[HSE06 + spin-orbit coupling] Al0.5Ga0.5As0.125Sb0.875–InxGa1−xAs (x = 0.875) heterointerface, (001) orientation, at the in-plane lattice constant of In0.8125Ga0.1875As: CBM of In0.875Ga0.125As relative to Al0.5Ga0.5As0.125Sb0.875 = -1.264 eV, VBM of Al0.5Ga0.5As0.125Sb0.875 relative to In0.875Ga0.125As = 0.405 eV, theoretical band gap Eg of Al0.5Ga0.5As0.125Sb0.875 = 1.210 eV, theoretical band gap Eg of In0.875Ga0.125As = 0.350 eV
[HSE06 + spin-orbit coupling] In0.125Al0.6875Ga0.1875Sb–AlAs1−xSbx (x = 0.625) heterointerface, (110) orientation, at the in-plane lattice constant of GaSb: CBM of AlAs0.375Sb0.625 relative to In0.125Al0.6875Ga0.1875Sb = -0.133 eV, VBM of In0.125Al0.6875Ga0.1875Sb relative to AlAs0.375Sb0.625 = 0.368 eV, theoretical band gap Eg of In0.125Al0.6875Ga0.1875Sb = 1.211 eV, theoretical band gap Eg of AlAs0.375Sb0.625 = 1.447 eV
[HSE06 + spin-orbit coupling] MgxZn1−xO (x = 0.1875)–ZnO heterointerface, (0001) orientation, at the in-plane lattice constant of Mg0.1875Zn0.8125O: CBM of ZnO relative to Mg0.1875Zn0.8125O = -0.269 eV, theoretical band gap Eg of Mg0.1875Zn0.8125O = 2.857 eV, theoretical band gap Eg of ZnO = 2.472 eV
[HSE06 + spin-orbit coupling] In0.5625Ga0.4375As0.3125P0.6875–InP heterointerface, (001) orientation, at the in-plane lattice constant of InP: CBM of InP relative to In0.5625Ga0.4375As0.3125P0.6875 = 0.005 eV, VBM of In0.5625Ga0.4375As0.3125P0.6875 relative to InP = 0.253 eV, theoretical band gap Eg of In0.5625Ga0.4375As0.3125P0.6875 = 1.126 eV, theoretical band gap Eg of InP = 1.384 eV
[HSE06 + spin-orbit coupling] ZnS1−xTex (x = 0.375)–Hg0.5Zn0.4375Mg0.0625S heterointerface, (001) orientation, at the in-plane lattice constant of GaAs: CBM of Hg0.5Zn0.4375Mg0.0625S relative to ZnS0.625Te0.375 = -1.158 eV, VBM of ZnS0.625Te0.375 relative to Hg0.5Zn0.4375Mg0.0625S = 0.762 eV, theoretical band gap Eg of ZnS0.625Te0.375 = 2.030 eV, theoretical band gap Eg of Hg0.5Zn0.4375Mg0.0625S = 1.634 eV
[HSE06 + spin-orbit coupling] InP–In0.875Ga0.125As0.6875P0.3125 heterointerface, (110) orientation, at the in-plane lattice constant of InP: CBM of In0.875Ga0.125As0.6875P0.3125 relative to InP = -0.269 eV, VBM of InP relative to In0.875Ga0.125As0.6875P0.3125 = -0.423 eV, theoretical band gap Eg of InP = 1.384 eV, theoretical band gap Eg of In0.875Ga0.125As0.6875P0.3125 = 0.693 eV
[HSE06 + spin-orbit coupling] Ge/Si0.9375Ge0.0625 on Ge(001): CBM of Si0.9375Ge0.0625 relative to Ge = -0.726 eV, VBM of Ge relative to Si0.9375Ge0.0625 = 0.479 eV, theoretical band gap Eg of Ge = 0.716 eV, theoretical band gap Eg of Si0.9375Ge0.0625 = 0.468 eV
[a dielectric-dependent hybrid + spin-orbit coupling] β-Al1.5In0.25Ga0.25O3–β-(AlxGa1−x)2O3 (x = 0.75) heterointerface, (−201) orientation, at the in-plane lattice constant of β-Al1.5Ga0.5O3: CBM of β-Al1.5Ga0.5O3 relative to β-Al1.5In0.25Ga0.25O3 = 0.315 eV, theoretical band gap Eg of β-Al1.5In0.25Ga0.25O3 = 6.411 eV, theoretical band gap Eg of β-Al1.5Ga0.5O3 = 7.043 eV
[a dielectric-dependent hybrid + spin-orbit coupling] PbZr0.25Ti0.75O3/CaSnO3 on SrTiO3(001) (remark: this method failed a lab check: barrier for electrons): CBM of CaSnO3 relative to PbZr0.25Ti0.75O3 = 0.765 eV
[a dielectric-dependent hybrid + spin-orbit coupling] LaGaO3/SrGeO3 on SrGeO3(001) (remark: this method failed a lab check: barrier for electrons): CBM of SrGeO3 relative to LaGaO3 = -3.020 eV
[HSE06 + spin-orbit coupling] MgSe/Zn0.6875Cd0.3125S0.25Te0.75 on MgSe(110): CBM of Zn0.6875Cd0.3125S0.25Te0.75 relative to MgSe = -0.316 eV, VBM of MgSe relative to Zn0.6875Cd0.3125S0.25Te0.75 = -1.715 eV, theoretical band gap Eg of MgSe = 3.523 eV, theoretical band gap Eg of Zn0.6875Cd0.3125S0.25Te0.75 = 1.492 eV
[HSE06 + spin-orbit coupling] AlxGa1−xSb (x = 0.75)–In0.9375Ga0.0625As0.9375Sb0.0625 heterointerface, (001) orientation, at the in-plane lattice constant of GaSb: CBM of In0.9375Ga0.0625As0.9375Sb0.0625 relative to Al0.75Ga0.25Sb = -1.401 eV, VBM of Al0.75Ga0.25Sb relative to In0.9375Ga0.0625As0.9375Sb0.0625 = 0.224 eV, theoretical band gap Eg of Al0.75Ga0.25Sb = 1.350 eV, theoretical band gap Eg of In0.9375Ga0.0625As0.9375Sb0.0625 = 0.173 eV
[HSE06 + spin-orbit coupling] MgS–HgxMg1−xS (x = 0.125) heterointerface, (001) orientation, at the in-plane lattice constant of GaAs: CBM of Hg0.125Mg0.875S relative to MgS = -0.713 eV, VBM of MgS relative to Hg0.125Mg0.875S = -0.406 eV, theoretical band gap Eg of MgS = 4.534 eV, theoretical band gap Eg of Hg0.125Mg0.875S = 3.415 eV
[HSE06 + spin-orbit coupling] InxGa1−xSb (x = 0.3125)–In0.3125Al0.6875As0.125Sb0.875 heterointerface, (110) orientation, at the in-plane lattice constant of AlSb: CBM of In0.3125Al0.6875As0.125Sb0.875 relative to In0.3125Ga0.6875Sb = 0.597 eV, VBM of In0.3125Ga0.6875Sb relative to In0.3125Al0.6875As0.125Sb0.875 = 0.396 eV, theoretical band gap Eg of In0.3125Ga0.6875Sb = 0.331 eV, theoretical band gap Eg of In0.3125Al0.6875As0.125Sb0.875 = 1.324 eV
[a dielectric-dependent hybrid + spin-orbit coupling] SrSnO3–KTaxNb1−xO3 (x = 0.5) heterointerface, (001) orientation, at the in-plane lattice constant of SrSnO3 (remark: this method failed a lab check: barrier for electrons): CBM of KTa0.5Nb0.5O3 relative to SrSnO3 = -0.458 eV
[HSE06 + spin-orbit coupling] Si/Ge on Si(110): CBM of Ge relative to Si = 0.144 eV, VBM of Si relative to Ge = -1.094 eV, theoretical band gap Eg of Si = 1.123 eV, theoretical band gap Eg of Ge = 0.173 eV; vs experimental value: the interface of Ge with Si: valence band offset = 0.78 eV (Ge's edge is the higher, unstrained, derived from SiGe alloys assuming core levels as reference, spatially resolved EELS); the interface of Si with Ge: conduction band offset = 0.12 eV (Si's edge is the higher, 298 K, n-n heterojunction, Ge grown on cleaved Si, capacitance-voltage)
[HSE06 + spin-orbit coupling] HgxMg1−xTe (x = 0.25)–Hg0.6875Cd0.3125S0.0625Te0.9375 heterointerface, (001) orientation, at the in-plane lattice constant of CdTe: CBM of Hg0.6875Cd0.3125S0.0625Te0.9375 relative to Hg0.25Mg0.75Te = -1.110 eV, VBM of Hg0.25Mg0.75Te relative to Hg0.6875Cd0.3125S0.0625Te0.9375 = -0.630 eV, theoretical band gap Eg of Hg0.25Mg0.75Te = 1.799 eV, theoretical band gap Eg of Hg0.6875Cd0.3125S0.0625Te0.9375 = 0.058 eV
[HSE06 + spin-orbit coupling] Ge–InxGa1−xP (x = 0.3125) heterointerface, (110) orientation, at the in-plane lattice constant of Ge (remark: this method failed a lab check: barrier for electrons): CBM of In0.3125Ga0.6875P relative to Ge = 0.244 eV
[a dielectric-dependent hybrid + spin-orbit coupling] β-Al0.5In0.25Ga1.25O3–β-(AlxGa1−x)2O3 (x = 0.375) heterointerface, (−201) orientation, at the in-plane lattice constant of β-Al0.5In0.25Ga1.25O3: CBM of β-Al0.75Ga1.25O3 relative to β-Al0.5In0.25Ga1.25O3 = 0.243 eV, theoretical band gap Eg of β-Al0.5In0.25Ga1.25O3 = 5.127 eV, theoretical band gap Eg of β-Al0.75Ga1.25O3 = 5.618 eV
[a dielectric-dependent hybrid + spin-orbit coupling] BaxPb1−xTiO3 (x = 0.5)–BaTiO3 heterointerface, (001) orientation, at the in-plane lattice constant of Ca0.5Pb0.5HfO3 (remark: this method failed a lab check: barrier for electrons): CBM of BaTiO3 relative to Ba0.5Pb0.5TiO3 = -0.013 eV
[a dielectric-dependent hybrid + spin-orbit coupling] β-Al0.25In0.25Ga1.5O3–β-AlInxGa1−xO3 (x = 0.5) heterointerface, (−201) orientation, at the in-plane lattice constant of β-Ga2O3: CBM of β-AlIn0.5Ga0.5O3 relative to β-Al0.25In0.25Ga1.5O3 = 0.187 eV, theoretical band gap Eg of β-Al0.25In0.25Ga1.5O3 = 5.051 eV, theoretical band gap Eg of β-AlIn0.5Ga0.5O3 = 5.128 eV
[HSE06 + spin-orbit coupling] Al0.6875Ga0.3125As/In0.4375Ga0.5625As0.4375P0.5625 on GaAs(110): CBM of In0.4375Ga0.5625As0.4375P0.5625 relative to Al0.6875Ga0.3125As = -0.268 eV, VBM of Al0.6875Ga0.3125As relative to In0.4375Ga0.5625As0.4375P0.5625 = -0.228 eV, theoretical band gap Eg of Al0.6875Ga0.3125As = 1.950 eV, theoretical band gap Eg of In0.4375Ga0.5625As0.4375P0.5625 = 1.453 eV
[a dielectric-dependent hybrid + spin-orbit coupling] KNbO3/LaScO3 on KNbO3(001) (remark: this method failed a lab check: barrier for electrons): CBM of LaScO3 relative to KNbO3 = 3.205 eV
[HSE06 + spin-orbit coupling] Si0.375Ge0.53125Sn0.09375/Ge0.96875Sn0.03125 on Ge(001): CBM of Ge0.96875Sn0.03125 relative to Si0.375Ge0.53125Sn0.09375 = 0.037 eV, VBM of Si0.375Ge0.53125Sn0.09375 relative to Ge0.96875Sn0.03125 = -0.206 eV, theoretical band gap Eg of Si0.375Ge0.53125Sn0.09375 = 0.783 eV, theoretical band gap Eg of Ge0.96875Sn0.03125 = 0.614 eV